When Ba$_4$O$_{36}$Si$_{12}$Sn$_3$Ti in P312 is calculated with DFT-r2SCAN, the hole effective mass in the ab plane is 7.2 m₀ and the hole effective mass along c is 6.8 m₀.

We ran DFT-r2SCAN on InPdZn$_{11}$ in C2/m and found that its ρ × λ (worst axis) is 11.7 ×10⁻¹⁶ Ω m².

When Ba$_3$CeS$_6$Sc in R$\bar{3}$c is calculated with r2SCAN+rVV10, the ΔH$_f$ is -2.5 eV atom⁻¹.

When La2AlTe in Cmcm is calculated with r2SCAN+rVV10, the elastic constant C$_{44}$ is 17.6 GPa, the elastic constant C$_{55}$ is 63.2 GPa and the elastic constant C$_{66}$ is 20.0 GPa.

When BaGa$_2$Pd$_2$Y in P$\bar{3}$m1 is calculated with DFT-r2SCAN, the reflectance at 450 nm is 43 %, the reflectance at 550 nm is 59 %, the reflectance at 633 nm is 66 % and the reflectance at 650 nm is 68 %.

When Br$_2$Eu$_7$H$_{12}$ in P$\bar{6}$ is calculated with DFT-r2SCAN, the electron eff. mass (ab plane) is 4.3 m₀ and the effective mass of electrons along the crystallographic c axis is 1.0 m₀.

When AuZn$_8$ in I4/mmm is calculated with DFT-r2SCAN, the cell volume per atom is 15 A^3/atom.

We ran DFT-r2SCAN on Al$_9$Co$_2$La in P6/mmm and found that its volume-normalized absorption cross section of a small nanosphere in water (400–700 nm) is 12 μm²/μm³ and its volume-normalized absorption cross section of a small nanosphere in water (700–1350 nm) is 2.6 μm²/μm³.

We ran DFT-r2SCAN on Co$_2$PdSb$_4$Ti$_8$ in I$\bar{4}$2m and found that its N(E$_F$) is 0.53 per eV per atom.

When Ag$_4$P$_{10}$Sn in R3m is calculated with DFT-r2SCAN, the reflectance at 450 nm is 38 %, the reflectance at 550 nm is 40 %, the reflectance at 633 nm is 36 % and the reflectance at 650 nm is 36 %.

We ran DFT-r2SCAN on Ba$_2$In$_6$NiRh in R$\bar{3}$m and found that its ΔH$_f$ is -0.5 eV atom⁻¹.

We ran DFT-r2SCAN on Cu$_2$F$_2$O$_4$Sr$_3$ in I4/mmm and found that its hole effective mass in the ab plane is 0.33 m₀.

When AlNi$_{14}$V in P4/mmm is calculated with DFT-r2SCAN, the ρ × λ (worst axis) is 15.2 ×10⁻¹⁶ Ω m² and the transport spin polarization is 37 %.

When AuSc5Se4 in I4/m is calculated with DFT-r2SCAN, the ρ × λ (worst axis) is 63.0 ×10⁻¹⁶ Ω m².

When CoGa$_2$Mn in P4/mmm is calculated with DFT-r2SCAN, the V$_{zz}$(Mn) is 4.36 ×10²¹ V/m², the asymmetry parameter η of the Mn EFG tensor is 0.00, the absolute value of eQV_zz/h at the manganese nucleus is 34.8 MHz, the highest nuclear quadrupole resonance frequency of manganese is 10.4 MHz, the V$_{zz}$(Co) is 0.94 ×10²¹ V/m² and the asymmetry parameter η of the Co EFG tensor is 0.00.

When NiTeSe in P3m1 is calculated with r2SCAN+rVV10, the plasma energy is 4.52 eV, the rms electron group velocity at E$_F$ is 6.23 ×10⁵ m/s, the λ × ρ$_0$ is 16.1 ×10⁻¹⁶ Ω m², the minimum unscreened plasma frequency is 4.41 eV, the maximum plasma frequency is 4.57 eV and the ρλ product along the best axis is 15.9 ×10⁻¹⁶ Ω m².

When Cl$_2$PdSe$_2$ in C2/m is calculated with r2SCAN + spin-orbit coupling, the SOC-induced valence-band spin splitting is 0.00 meV, the linear spin-splitting coefficient for holes is 0.00 eV Å, the energy separation of the spin-split conduction bands is 0.00 meV and the spin-splitting coefficient α for conduction electrons is 0.00 eV Å.

We ran r2SCAN + spin-orbit coupling on C22H13IO2 in P-1 and found that its SOC-induced valence-band spin splitting is 0.00 meV, its linear spin-splitting coefficient for holes is 0.00 eV Å, its energy separation of the spin-split conduction bands is 0.00 meV and its spin-splitting coefficient α for conduction electrons is 0.00 eV Å.

When AlMo$_5$ in C2/m is calculated with DFT-r2SCAN, the wavelength of the dip in R(λ) is 410 nm and the dip reflectivity R$_{dip}$ is 56 %.

We ran DFT-HSE06 on KO$_{12}$P$_4$Y in C2/c and found that its calculated VBM–CBM gap is 7.5 eV.

When AsHoPd in Pnma is calculated with DFT-r2SCAN, the nearest-neighbour bond length d(Pd–As) is 2.60 angstrom and the nearest-neighbour bond length d(Ho–As) is 2.89 angstrom.

When SrRhIrSi2 in I-4m2 is calculated with DFT-r2SCAN, the L* value is 71, the CIE 1976 a* coordinate is 0.00, the CIELAB b* is 5 and the C* (CIELAB color) is 5.

When Cu$_5$SbZn in P4/mmm is calculated with DFT-r2SCAN, the Cu–Cu nearest-neighbor distance is 2.53 angstrom, the nearest-neighbour bond length d(Cu–Zn) is 2.53 angstrom and the nearest-neighbour bond length d(Cu–Sb) is 2.71 angstrom.

When SrPt in Cmcm is calculated with DFT-r2SCAN, the plasma energy is 1.57 eV, the rms electron group velocity at E$_F$ is 4.14 ×10⁵ m/s, the λ × ρ$_0$ is 96.4 ×10⁻¹⁶ Ω m², the minimum unscreened plasma frequency is 1.03 eV, the maximum plasma frequency is 1.91 eV and the ρλ product along the best axis is 61.7 ×10⁻¹⁶ Ω m².

When ordered K$_{1.5}$Na$_{0.5}$CuP in Pm is calculated with r2SCAN + spin-orbit coupling, the SOC-induced valence-band spin splitting is 0.00 meV, the energy separation of the spin-split conduction bands is 0.00 meV and the spin-splitting coefficient α for conduction electrons is 0.07 eV Å.

We ran DFT-r2SCAN on LaYPtZn in Amm2 and found that its V$_{zz}$(Zn) is 4.54 ×10²¹ V/m², its asymmetry parameter η of the Zn EFG tensor is 0.23, its absolute value of eQV_zz/h at the zinc nucleus is 13.4 MHz and its highest nuclear quadrupole resonance frequency of zinc is 3.97 MHz.

When Mg3RuPt12 in P4/mmm is calculated with DFT-r2SCAN, the magnitude of the Ru spin magnetic moment with spin-orbit coupling is 1.87 μ_B.

When N$_{12}$Pa$_6$U in R$\bar{3}$ is calculated with DFT-r2SCAN, the U 5f orbital occupancy per atom is 2.7, the centre of gravity of the occupied U 5f states with respect to the top of the valence band is -1.26 eV, the N 2p orbital occupancy per atom is 3.7 and the centre of gravity of the occupied N 2p states with respect to the top of the valence band is -1.89 eV.

We ran DFT-r2SCAN on Mg$_3$Zr$_5$ in Cmmm and found that its plasma energy is 2.47 eV, its rms electron group velocity at E$_F$ is 2.24 ×10⁵ m/s, its λ × ρ$_0$ is 19.4 ×10⁻¹⁶ Ω m², its minimum unscreened plasma frequency is 2.25 eV, its maximum plasma frequency is 2.86 eV and its ρλ product along the best axis is 14.5 ×10⁻¹⁶ Ω m².

We ran DFT-r2SCAN on MgSe$_8$Ta$_4$ in C2/m and found that its Ta 5d orbital occupancy per atom is 3.9, its centre of gravity of the occupied Ta 5d states with respect to the top of the valence band is -2.85 eV, its Se 4p orbital occupancy per atom is 4.5 and its centre of gravity of the occupied Se 4p states with respect to the top of the valence band is -3.31 eV.

When C6H18MgN4O12S2 in P-1 is calculated with DFT-HSE06, the calculated lowest direct bandgap is 6.20 eV and the calculated band-gap energy (incl. SOC) is 6.18 eV.

When C14H9Cl3N2 in P-1 is calculated with DFT-HSE06, the calculated VBM–CBM gap is 4.4 eV.